Calculated properties

BeAl2S4 (Pnma, No. 62) was studied in r2SCANh, where its volume equals 18.0 Å^3/atom.